DFT results

Formula	Space group	Case	Functional	Remark	Result
Si(100)-(2×1):H with one H bonded to each Si of every dimer	-	band of the rock of CH2 bonded to C and Si (mixed with the rock of CH2 bonded to two C; one mode per cell) at the reacting site after the step Si-H* + Si(nPr)Cl3 → Si-Si(nPr)Cl2* + HCl, lateral cell size 1.2 nm²	DFT (PBEsol)	the product may have lower forms	harmonic wavenumber 660 cm-1
OH-terminated amorphous SiO2 (4.1 OH nm⁻²)	-	band of the Si-O stretch of OH bonded to Si (mixed with the motion of the slab's own bonds; the lower in wavenumber of 2 such; one mode per cell) at the reacting site after the step O-H* + Hf(NEtMe)4 → O-Hf(NEtMe)3* + HNEtMe, lateral cell size 1.5 nm²	rev-vdW-DF2	such values missed their lab check in r2SCAN+rVV10; one small patch, and a learned potential made the glass; the product may have lower forms	harmonic wavenumber 902 cm-1
wurtzite GaN	No. 186	defect pair of substitutional iron on the gallium site and substitutional silicon on the gallium site, charge +1, C1 symmetry, local vibrational mode: the 2nd highest of 7	PBEsol at r2SCAN's lattice	may lie within the host's longitudinal optical band	harmonic wavenumber 756 cm-1
β-Si3N4(0001) with 6.0 NH2/nm² and 6.0 NH/nm²	-	band of the symmetric N-H stretch of NH2 bonded to Si (2 modes per cell) at the reacting site after the step N-H* + Hf(NEtMe)4 → N-Hf(NEtMe)3* + HNEtMe, lateral cell size 1.5 nm²	rev-vdW-DF2	such values missed their lab check in r2SCAN+rVV10; the product may have lower forms	harmonic wavenumber (intensity-weighted mean) 3392 cm-1
baddeleyite-type HfO2	-	substitutional carbon on the oxygen site, charge +4, at a 3-fold site of O, C1 symmetry, local vibrational mode: the 2nd highest of 3, mainly a stretch of O-C	RPBE at r2SCAN's lattice	its lab check passed, but had no case like this	harmonic wavenumber 1152 cm-1
corundum (Al2O3)	-	interstitial hydrogen, charge -1, S6 symmetry, local vibrational mode: the highest of 2, an asymmetric Al-H-Al stretch	RPBE at r2SCAN's lattice	rough, as the stretch pulls hard on its neighbours	harmonic wavenumber 2151 cm-1
clean AlAs(110)	-	gain peak (mostly the antisymmetric C-H stretch of CH3 bonded to C; the 3rd highest in wavenumber of 3 such) in the infrared difference spectrum (after less before, reacting groups only, field normal to the surface, 20 cm-1 line width) of the step AsH2C(CH3)3(g) → AsHC(CH3)3* + H* (at two bonded surface atoms (bare Al and bare As)), lateral cell size 1.4 nm²	r2SCAN+rVV10	the product may have lower forms	harmonic wavenumber 3037 cm-1
4H-CSi	-	defect pair of interstitial hydrogen and interstitial nitrogen, 4H polytype, charge +1, Cs symmetry, local vibrational mode: the highest of 5, mainly a stretch of C-H	PBEsol at r2SCAN's lattice	-	harmonic wavenumber 2836 cm-1
bare W(110)	-	band of the in-plane vibration of H bonded to three W (mixed with the up-and-down vibration of H bonded to three W; the higher in wavenumber of 2 such; 2 modes per cell) at the reacting site after the step H2 → H* + H* (H2 dissociates at a bond to H), 1.1 nm² cell	rev-vdW-DF2	such values missed their lab check in r2SCAN+rVV10; the product may have lower forms	harmonic wavenumber (intensity-weighted mean) 809 cm-1
gaseous IrOI	-	name: iodooxoiridium	ωB97X-D3(BJ)	a ground state's spin is unsure	harmonic wavenumber (mode 1 of 3 in ascending order) 104 cm-1; harmonic wavenumber (mode 2 of 3 in ascending order) 235 cm-1; harmonic wavenumber (mode 3 of 3 in ascending order) 1043 cm-1
GaInO4Zn	No. 10	defect pair of substitutional aluminum on the gallium site and a missing zinc atom, Ga and Zn ordered in rows, charge -2, C1 symmetry, further mode above the host's phonon bands: the only one, largest on an O with 2 Ga and 1 Zn as neighbours	r2SCAN meta-GGA	-	harmonic wavenumber 721 cm-1
Ge-I	-	interstitial hydrogen, at the measured lattice, charge -1, C3v symmetry, local vibrational mode: the 2nd highest of 2, a bend or wag of H across its bond to Ge, 2-fold degenerate	DFT (PBEsol)	the cell may be too small	harmonic wavenumber (64-site cell, one k-point) 697 cm-1